rhombohedral TlVF6 (#166) | HSE06, on r²SCAN's cells | pressure derivative of the energy gap calculated with HSE06 -337 meV per GPa | HSE06 bandgap deformation potential dE_g/dlnV 7.27 eV
trigonal YFeI (#164) | r2SCAN | formation energy per atom -0.70 eV per atom
monoclinic CaLaO2(NO2) (#8) | HSE06 | mean atomic volume 15.3 Å³/atom
tetragonal CuZnO2 (#131) | r2SCAN | maximum hopping amplitude t_max of the frontier d bands 0.160 eV | spread in frontier d-orbital energies ε_d 0.00 eV | frontier d bandwidth W_d 1.26 eV | dimensionality of the strong-hopping network 1